Calculated properties

BaFe2HfO6 (R3), +1% biaxial strain in the (10-10) plane; DFT-PBE; volume 12.9 Å³/atom
TaTi2Al6 (C222); PET-MAD-S 1.6 (machine-learned potential); volume 16.4 Å³/atom
ordered In0.5Ga0.5As0.5Sb0.5 (#25), +1.5% equibiaxial strain in (001), other strain components zero; DFT-PBEsol; lowest optical phonon at the zone centre (negative if imaginary) 51.15 cm⁻¹
NbO8Ti2V (#47); DFT-PBE; density of states within about 0.4 eV of the Fermi level 0.404 states/eV per atom; spin polarisation near the Fermi level 63.87 %; largest spin moment on one atom 1.254 μB
Al2IrLi (#225); optB88-vdW; calculated band gap 0.00 eV
Ga2B2N3As (Pmm2), at 2 GPa; rev-vdW-DF2; mean electron mass 0.33 m_e
ordered Ba0.5Sr0.5ZrO3 (#38), ε_biax = +3.6% in the (001) plane; DFT-r2SCAN (remark: doubtful: the cell may not be fully relaxed); mean electron mass 0.53 m_e
NiPtSi2 (#31), under uniaxial strain of +1.5% in the [010] direction; vdW-DF-cx; density of states within about 0.2 eV of the Fermi level 0.288 states/eV per atom; energy relative to the unstrained cell 1.723 meV/atom; uniaxial stress, positive in tension 2.305 GPa
AsScSe2Te (#160); optB88-vdW; volume 26.3 Å³/atom
Sc3AlN4 (Cm); DFT-PBEsol (remark: doubtful: it relaxed to a cell whose proportions differ from the given one's by over 8%); mean electron mass 0.44 m_e
Pt3Sb2Zn3 (#25); DFT-PBEsol; lattice constant a 4.842 Å; lattice constant b 6.166 Å; lattice constant c 4.539 Å; density 12.56 g/cm³; mean distance to the nearest neighbour 2.627 Å; shortest distance from Zn to its first shell of neighbours 2.568 Å
ordered Cd0.5Hg0.5I2, nanosheet; SCAN; ionization energy 6.57 eV
CuO2Sn, nanosheet, uniaxial strain εxx = +1.6%, x ∥ shortest lattice vector; DFT-PBE (remark: doubtful); work function 5.14 eV
O6PbRu2Sr (#121), ε_biax = +2.4% in the (100) plane; DFT-PBE; volume 12.8 Å³/atom
wurtzite CdS (P63mc), +1.6% biaxial strain in the (0001) plane, other dimensions held; DFT-r2SCAN; calculated smallest direct gap 1.334 eV; vs experiment: unstrained CdS (wurtzite, P63mc): band gap 2.42 eV (at Γ)
Sn3GeSi2N8 (Pm), +2% biaxial strain in the (001) plane; DFT-PBE; mean electron mass 0.21 m_e
AlSb (Cmcm), +3% uniaxial strain along [010]; DFT-PBEsol (remark: doubtful); energy relative to the unstrained cell 3.382 meV/atom
ordered Hf0.5Zr0.25Ti0.25O2 (#21), +4.5% equibiaxial strain in (001), other strain components zero; DFT-PBEsol; energy relative to the unstrained cell 59.78 meV/atom; mean in-plane stress, positive in tension 15.10 GPa
hexagonal diamond Si; GFN1-xTB (tight binding); calculated smallest direct gap 0.864 eV; vs experiment: Si (Fd-3m): smallest direct gap 3.35 eV (298 K, unstrained, E0' transition at zone centre)
ordered Ta1.5Nb0.5O5 (#6), applied [100]–[001] shear of +4.5%; DFT-PBE; mean distance to the nearest neighbour 1.901 Å; shortest distance from O to its first shell of neighbours 1.799 Å; longest distance from O to its first shell of neighbours 2.240 Å
CuZnO2 (Pmc21); rSCAN (remark: doubtful: it includes the strain energy of another functional's geometry); energy of formation -1.06 eV/atom
ordered Ba0.5Sr0.5Hf0.5Ti0.5O3 (#216); SCAN; volume 13.1 Å³/atom
Ga2AlBAs4 (Pm); MACE-MPA-0 (machine-learned potential); shear modulus (Hill average) 33.62 GPa; Young's modulus (Hill average) 86.93 GPa
ordered Cs0.6Na0.4Cl (#123); PET-MAD-S 1.6 (machine-learned potential); volume 29.7 Å³/atom
scheelite-type PbWO4 (I41/a), at 6 GPa; mBJ; calculated smallest direct gap 3.754 eV; vs experiment: PbWO4 (scheelite, I41/a) at ambient pressure: band gap 3.9 eV
Ba2MoO6Zn (#225), at 8 GPa; DFT-PBEsol; lowest optical phonon at the zone centre (negative if imaginary) 117.0 cm⁻¹; mean electronic relative permittivity 5.479; long-wavelength refractive index (mean over directions) 2.341; birefringence (extraordinary less ordinary index) 0.000
cubic K3Sb; DFT-PBE (remark: without LO-TO splitting); top optical phonon 112 cm-1
HfZrN2 (P-3m1), -1.5% uniaxial strain along [11-20]; MACE-MPA-0 (machine-learned potential); volume 11.9 Å³/atom
HfTi3Si8 (C222), -3.6% biaxial strain in the (001) plane; PET-MAD-S 1.6 (machine-learned potential); energy relative to the unstrained cell 50.48 meV/atom; mean in-plane stress, positive in tension -17.03 GPa
TiSn2S6, sheet, +0.75% biaxial strain in its plane; DFT-PBEsol; calculated band gap 0.56 eV
KHgCl3 (Pm-3m); DFT-PBE; volume 30.4 Å³/atom
ordered MgGe0.5Si0.5N2 (#7); mBJ; hole mass (harmonic mean over directions) 1.998 m_e